DFT results

r2SCAN gives monoclinic NbZr<sub>2</sub>CN<sub>2</sub> [Pm, monoclinic] a density of states N(E) averaged over approximately E<sub>F</sub> ± 0.2 eV of 0.494 states/eV per atom.
PBEsol+SOC predicts that a sheet of ReSnS<sub>4</sub> has a density of states N(E) averaged over approximately E<sub>F</sub> ± 0.2 eV of 0.174 states/eV per atom.